Q: What does HSE06 give for the Si-site vacancy in the interface region of SiO2 on a 4H-SiC(1-100) substrate (interface 1, 2.8 Å deep in SiC (4H polytype), site with C coordination number 4) (remark: one site in one model; the defect moves or rebonds away from this site; this method missed its lab check)?
A: The C-13 Fermi-contact coupling constant of the atom with the highest spin density, charge state 0 is 62.2 MHz.

Q: What does HSE06 give for interstitial C near the interface of Al2O3 on 4H-SiC(0001) (1.7 Å into the amorphous Al2O3 from interface 2, the C face, (000-1), of 4H-SiC against Al2O3, bonded to 1 Al + 2 O at charge 0, bonded to 2 Al + 1 O at charge -4) (remark: one site in one model; its rebonding leaves an atom further out short of a bond; involves a charge that breaks a bond of the interface's own; the defect moves or rebonds away from this site; this method missed its lab check)?
A: The C-13 Fermi-contact coupling constant of the atom with the highest spin density, charge state -1 is 88.4 MHz.

Task: estimate the HSE06 result for substitutional carbon (C_O) with additional hydrogen near the a-Al2O3/a-InGa3Zn2O8 heterointerface (in the amorphous InGa3Zn2O8, 1.0 Å away from interface 1) (remark: one site in one model; the passivant doesn't stay bonded at the defect; its depth differs with its charge; this method missed its lab check).
Answer: C-13 Fermi-contact coupling constant of the atom with the highest spin density, charge state +6 175.8 MHz